At the r2SCAN on r2SCAN+rVV10 geometries level, a surface O atom (bonded to Si, and to Zr of the adsorbate; 0.4 Å below the adsorbate-free surface's top heavy atom; one of 2 alike) beside the adsorbed product of the step O-H* + O-Zr(NMe2)3* → (O)2Zr(NMe2)2* + HNMe2 (earlier: Zr(NMe2)4 binds at O-H and loses NMe2 as HNMe2) on OH-terminated amorphous SiO2 (4.1 OH nm⁻²) (coverage 0.69 per nm²) (remark: one small patch, and a learned potential made the glass; the surface is metastable, as it has a lower form; the product may have lower forms) shows a Q_Bader of O (ground state) of -1.48 e, a Bader charge of O with the core hole (hole charge included) of -0.84 e and an initial-state ΔBE(O 1s) range across like atoms (max − min) of 0.30 eV.